Computed values

When Ag3ZrBr2Cl6 (C2/m, No. 12) is calculated with r2SCAN+rVV10, the mean Bader charge on silver atoms is 0.67 e, the mean Bader charge on zirconium atoms is 2.44 e, the mean Bader charge on bromine atoms is -0.38 e and the mean Bader charge on chlorine atoms is -0.61 e.
We ran r2SCAN+U on Mg4MnO5 (C2/m) and found that its mean Bader charge on magnesium atoms is 1.75 e, its mean Bader charge on manganese atoms is 1.46 e and its mean Bader charge on oxygen atoms is -1.69 e.
When Hf2Ag3 (P4/nmm, No. 129) is calculated with r²SCAN, the mean Bader charge on hafnium atoms is 1.18 e and the mean Bader charge on silver atoms is -0.77 e.
When CaPd2Zn2 (I4/mmm, No. 139) is calculated with r²SCAN, the mean Bader charge on calcium atoms is 1.45 e, the mean Bader charge on palladium atoms is -0.68 e and the mean Bader charge on zinc atoms is -0.04 e.
We ran r²SCAN on Zr4GaC2As (P-6m2, No. 187) and found that its mean Bader charge on zirconium atoms is 1.73 e, its mean Bader charge on gallium atoms is -1.13 e, its mean Bader charge on carbon atoms is -2.18 e and its mean Bader charge on arsenic atoms is -1.41 e.
We ran r2SCAN+U on MgGe4V2O12 (P1, No. 1) and found that its mean Bader charge on magnesium atoms is 1.77 e, its mean Bader charge on germanium atoms is 2.50 e, its mean Bader charge on vanadium atoms is 2.00 e and its mean Bader charge on oxygen atoms is -1.31 e.
When K2BaUF8 (I-4m2) is calculated with r2SCAN+U, the mean Bader charge on potassium atoms is 0.90 e, the mean Bader charge on barium atoms is 1.73 e, the mean Bader charge on uranium atoms is 2.90 e and the mean Bader charge on fluorine atoms is -0.80 e.
When C17H16O2 (P-1, No. 2) is calculated with r2SCAN+rVV10, the mean Bader charge on carbon atoms is 0.06 e, the mean Bader charge on hydrogen atoms is 0.09 e and the mean Bader charge on oxygen atoms is -1.24 e.
We ran r2SCAN+rVV10 on Cs4PbO3 (P2_1, No. 4) and found that its mean Bader charge on cesium atoms is 0.77 e, its mean Bader charge on lead atoms is 0.92 e and its mean Bader charge on oxygen atoms is -1.33 e.
When Sr2CrO3Br (P4/nmm) is calculated with r2SCAN+U+rVV10, the mean Bader charge on strontium atoms is 1.57 e, the mean Bader charge on chromium atoms is 1.78 e, the mean Bader charge on oxygen atoms is -1.38 e and the mean Bader charge on bromine atoms is -0.78 e.
When cubic ZrAl3 is calculated with r²SCAN, the mean Bader charge on zirconium atoms is 0.80 e and the mean Bader charge on aluminum atoms is -0.27 e.
We ran r2SCAN+U+rVV10 on K2LiMnBr5 (Cmc21) and found that its mean Bader charge on potassium atoms is 0.84 e, its mean Bader charge on lithium atoms is 0.91 e, its mean Bader charge on manganese atoms is 1.31 e and its mean Bader charge on bromine atoms is -0.78 e.
When rhombohedral alite (Ca3SiO5) is calculated with r²SCAN, the mean Bader charge on calcium atoms is 1.59 e, the mean Bader charge on silicon atoms is 3.30 e and the mean Bader charge on oxygen atoms is -1.61 e.
We ran r2SCAN+U on NiTi(PO4)2 (P2_1/m, No. 11) and found that its mean Bader charge on nickel atoms is 1.45 e, its mean Bader charge on titanium atoms is 2.45 e, its mean Bader charge on phosphorus atoms is 3.88 e and its mean Bader charge on oxygen atoms is -1.46 e.
We ran r2SCAN+rVV10 on C32H28Ag2F2N2O4 (P-1, No. 2) and found that its mean Bader charge on silver atoms is 0.64 e, its mean Bader charge on carbon atoms is 0.19 e, its mean Bader charge on oxygen atoms is -1.23 e, its mean Bader charge on nitrogen atoms is -1.25 e, its mean Bader charge on hydrogen atoms is 0.05 e and its mean Bader charge on fluorine atoms is -0.70 e.
We ran r2SCAN+rVV10 on C8H11N3O3S (P-1, No. 2) and found that its mean Bader charge on carbon atoms is 0.39 e, its mean Bader charge on hydrogen atoms is 0.16 e, its mean Bader charge on oxygen atoms is -1.34 e, its mean Bader charge on nitrogen atoms is -1.37 e and its mean Bader charge on sulfur atoms is 3.27 e.
We ran r²SCAN on Ba6Cu2Al (Immm, No. 71) and found that its mean Bader charge on barium atoms is 0.81 e, its mean Bader charge on copper atoms is -1.29 e and its mean Bader charge on aluminum atoms is -2.01 e.
We ran r²SCAN on Ti3TaGe2C2 (P3m1) and found that its mean Bader charge on titanium atoms is 1.53 e, its mean Bader charge on tantalum atoms is 1.43 e, its mean Bader charge on germanium atoms is -0.99 e and its mean Bader charge on carbon atoms is -2.03 e.
We ran r2SCAN+U on CuSc2NpO8 (C2/m, No. 12) (remark: Its Cu is formally divalent, but has no moment here. Opposed spins weren't tried, and may lie lower and have a far wider gap, so this state and its values may be false) and found that its mean Bader charge on copper atoms is 1.33 e, its mean Bader charge on scandium atoms is 2.13 e, its mean Bader charge on neptunium atoms is 2.98 e and its mean Bader charge on oxygen atoms is -1.07 e.
When CaY2SnN (P4/mmm) is calculated with r²SCAN, the mean Bader charge on calcium atoms is 1.31 e, the mean Bader charge on yttrium atoms is 1.56 e, the mean Bader charge on tin atoms is -2.39 e and the mean Bader charge on nitrogen atoms is -2.05 e.
We ran r²SCAN on FePt6Zn5 (Immm, No. 71) and found that its mean Bader charge on iron atoms is 0.92 e, its mean Bader charge on platinum atoms is -0.70 e and its mean Bader charge on zinc atoms is 0.66 e.
We ran r2SCAN+U on Sr2UNpO6 (P21/c) and found that its mean Bader charge on strontium atoms is 1.60 e, its mean Bader charge on uranium atoms is 2.53 e, its mean Bader charge on neptunium atoms is 2.47 e and its mean Bader charge on oxygen atoms is -1.37 e.
When Sr2Ca2Ag (I4_1/amd, No. 141) is calculated with r²SCAN, the mean Bader charge on strontium atoms is 0.98 e, the mean Bader charge on calcium atoms is 0.19 e and the mean Bader charge on silver atoms is -2.34 e.
When In2ZrF11 (Ibam, No. 72) is calculated with r²SCAN, the mean Bader charge on indium atoms is 2.28 e, the mean Bader charge on zirconium atoms is 2.95 e and the mean Bader charge on fluorine atoms is -0.68 e.